{"compound": "SrRhSn", "space_group": "P4/nmm", "system": "+1% uniaxial strain parallel to [110]", "method": "DFT (r2SCAN)", "V/N [Å3/atom]": 26}
{"compound": "ordered Sn0.5Si0.5O2", "space_group": "Cmmm", "system": "at 15 GPa", "method": "SCAN", "V/N [Å3/atom]": 9}
{"compound": "TaTi2InB", "space_group": "P4/mmm", "method": "DFT (r2SCAN)", "V/N [Å3/atom]": 16}
{"compound": "Zr2Ta2CoIrSi4", "space_group": "C222", "method": "DFT (PBEsol)", "V/N [Å3/atom]": 16}
{"compound": "ordered Zr0.5Ti0.5O", "space_group": "P321", "method": "MACE-MPA-0 (machine-learned potential)", "V/N [Å3/atom]": 12}
{"compound": "PdPtSn2S8", "space_group": "P-1", "system": "+3.6% equibiaxial strain in (100)", "method": "rVV10", "V/N [Å3/atom]": 22}
{"compound": "V2AlC", "space_group": "R3m", "method": "DFT (PBEsol)", "V/N [Å3/atom]": 12}
{"compound": "MgHfIrIn", "space_group": "F-43m", "method": "DFT (PBEsol)", "V/N [Å3/atom]": 17}